Calculated properties

Within rev-vdW-DF2, an ordered monolayer of the amine C4H11N (R-NH2 → RNH2*, R = butyl) on bare TiO2(110) in the rutile structure (packing density 2.61 molecules/nm², 1 per supercell) (remark: this kind of calculation missed its lab check; sensitive to the slab's thickness; such changes were mostly too negative) is found to have a coating-induced vacuum level shift without band bending of -1.98 eV.
Within BEEF-vdW on rev-vdW-DF2 geometries, an ordered monolayer of the alkyne C20H38 (R-C≡CH → RCC* + ½ H2, R = octadecyl) on Ir(111) (clean surface) (packing density 4.49 molecules/nm², 2 per supercell) (remark: this kind of calculation missed its lab check; such changes were mostly too negative) is found to have a work function shift ΔΦ on coating of -2.07 eV.
An ordered monolayer of the phosphonic acid C2H7O3P (R-PO(OH)2 → RPO3H* + H*, R = ethyl, H* on a surface anion) on bare rutile SnO2(110) (2.33 molecules per nm², 1 per cell) was studied in optB88-vdW on rev-vdW-DF2 geometries (remark: this kind of calculation missed its lab check; sensitive to the slab's thickness; such changes were mostly too negative; protons moved, so the layer isn't quite the equation's product), where its coating-induced vacuum level shift without band bending equals -1.38 eV.
Within BEEF-vdW on rev-vdW-DF2 geometries, an ordered monolayer of the alcohol C10H5F17O (R-OH → RO* + H*, R = 1H,1H,2H,2H-perfluorodecyl, H* on a surface anion) on bare β-Ga2O3(010) (2.91 molecules per nm², 2 per cell) (remark: this kind of calculation missed its lab check; such changes were mostly too negative) is found to have a coating-induced vacuum level shift without band bending of -0.12 eV.
Within rev-vdW-DF2, an ordered monolayer of the phosphonic acid C7H9O3P (R-PO(OH)2 → RPO3H* + ½ H2, R = benzyl) on Ni(111) (clean surface) (packing density 3.85 molecules/nm², 2 per supercell) (remark: this kind of calculation missed its lab check; such changes were mostly too negative) is found to have a work function shift ΔΦ on coating of -1.81 eV.
An ordered monolayer of the carboxylic acid C7HF5O2 (R-COOH → RCOO* + ½ H2, R = pentafluorophenyl) on bare TiN(100) (3.74 molecules per nm², 2 per cell) was studied in optB88-vdW on rev-vdW-DF2 geometries (remark: this kind of calculation missed its lab check; such changes were mostly too negative; noisy by about 0.05 eV), where its work function shift ΔΦ on coating equals 1.75 eV.
Within rev-vdW-DF2, an ordered monolayer of the amine C12H27N (R-NH2 → RNH2*, R = dodecyl) on Nb(110) (clean surface) (packing density 3.72 molecules/nm², 2 per supercell) (remark: this kind of calculation missed its lab check; such changes were mostly too negative) is found to have a work function shift ΔΦ on coating of -2.33 eV.
An ordered monolayer of the phosphonic acid C6H6F9O3P (R-PO(OH)2 → RPO3H* + H*, R = 1H,1H,2H,2H-perfluorohexyl, H* on a surface anion) on clean (10-10) facet of AlN (packing density 2.16 molecules/nm², 1 per supercell) was studied in rev-vdW-DF2 (remark: this kind of calculation missed its lab check; such changes were mostly too negative; protons moved, so the layer isn't quite the equation's product), where its coating-induced vacuum level shift without band bending equals 1.27 eV.
Within rev-vdW-DF2, an ordered monolayer of the thiol C18H38S (R-SH → RS* + ½ H2, R = octadecyl) on Ta(110) (clean surface) (packing density 5.21 molecules/nm², 2 per supercell) (remark: this kind of calculation missed its lab check; such changes were mostly too negative) is found to have a work function shift ΔΦ on coating of -2.59 eV.
An ordered monolayer of the phosphonic acid C6H7O3P (R-PO(OH)2 → RPO3* + H2, R = phenyl) on Au(111) (clean surface) (packing density 3.92 molecules/nm², 2 per supercell) was studied in r2SCAN+rVV10 on rev-vdW-DF2 geometries (remark: this kind of calculation missed its lab check; such changes were mostly too negative; without the herringbone reconstruction), where its work function shift ΔΦ on coating equals 0.05 eV.